{"compound": "CsHgNO3Cl2", "space_group": "P63/mmc, no. 194", "system": "under biaxial strain of +1% in the (10-10) plane", "method": "DFT-PBEsol", "elastic strain energy [meV atom⁻¹]": 0.035, "average in-plane normal stress (+ tensile, − compressive) [GPa]": 0.186}
{"compound": "Fe3Ni2", "space_group": "R-3m", "method": "DFT (r2SCAN)", "density of states within about 0.2 eV of the Fermi energy [states/eV per atom]": 0.863, "spin polarization near the Fermi level [%]": -68.66, "maximum spin magnetic moment on a single atom [Bohr magnetons]": 2.915, "experimental value": "Fe0.6Ni0.4 (alloy, Fm-3m): ordered moment 2.44 μB (polycrystal, for Fe, 298 K, disordered, neutron scattering)"}
{"compound": "Sc2TiAs3", "space_group": "I4/mmm, no. 139", "method": "DFT (r2SCAN)", "density of states within about 0.2 eV of the Fermi energy [states/eV per atom]": 0.413}
{"compound": "La4O3", "space_group": "I4/mmm, no. 139", "system": "+1% biaxial strain in (001), no Poisson relaxation", "method": "MN15-L", "calculated E_gap [eV]": 0.00}